First-principles data

a-InGaZnO$_{4}$ (cooling rate 270 K/ps), O atom (of those within 4 Å) whose 1s level changes most at an O vacancy (charge +2) by LAK ΔSCF on r²SCAN geometries (remark: not checked against measurements; a learned potential made the glass; some sites aren't minima in HSE06; some sites include a lasting rearrangement of the glass) → 1σ spread of the O 1s core-level binding-energy shift over 32 sites 0.58 eV
quartz (silicon(IV) oxide) [P3$_{2}$21, No. 154], Mg on the Si site (MgSi), C2 geometry, q = -2 by PBEsol at r²SCAN's lattice → average distance between the defect Mg atom and 4 neighboring O atoms 1.894 Å
CN_ads → C$_{ads}$ + N_ads on Ru(0001) (N precoverage 5.9 nm⁻²), surface cell area 1.02 nm² by harmonic transition-state theory on rev-vdW-DF2 (remark: this method missed its lab check on clean surfaces' barriers) → log10 of the forward rate constant in s⁻¹ at 200 °C -11.1, log10 of the forward rate constant in s⁻¹ at 300 °C -7.0, log10 of the forward rate constant in s⁻¹ at 400 °C -4.1, log10 of the reverse rate constant in s⁻¹ at 300 °C, per site at unit coverages -1.9
Si(100)-(2×1) surface made up of H–Si–Si–NH$_{2}$ dimers with all NH$_{2}$ groups on one side of the row, band of the antisymmetric N-H stretch of NH2 bonded to Hf and Si (one mode per cell) at the reacting site after the step N-H* + HfCl4 → N-HfCl3* + HCl, cell area 1.2 nm² by PBEsol (remark: not checked against measurements; the product may have lower forms) → surface-normal component of the infrared intensity per cell 0.6 km/mol
free-standing (100) slab of tetragonal (P42/nmc) HfO$_{2}$ with 8 cation layers, indexed with a = 3.6 Å, b = 3.6 Å, c = 5.2 Å, slab cell relaxed in plane, per-area values normalized to the as-cut area, no adsorbates by HSE06 on r²SCAN+rVV10 geometries (remark: not checked against measurements; the film left that phase as it relaxed, and what it became depends on the search) → surface excess energy per unit area relative to the parent crystal, averaged over both sides 0.685 J/m^2, E − E(bulk monoclinic P21/c) 351.4 meV per cation, absolute difference in E$_{vac}$ between the top and bottom surfaces 0.00 eV
one Sn atom on free-standing monolayer GaSe with one Se vacancy in the upper face by rev-vdW-DF2 on r²SCAN+rVV10 geometries (remark: the same calculation in r2SCAN+rVV10 missed its lab check; may not be converged) → E$_{ads}$ at the most favorable site, referenced to the isolated atom, positive for binding 2.66 eV, transition-state energy for penetration relative to the free atom -0.57 eV, ΔE$_{min}$ (ref. adatom on pristine sheet) -1.78 eV, saddle-point energy for permeation through the sheet, relative to an adatom on the pristine sheet 0.32 eV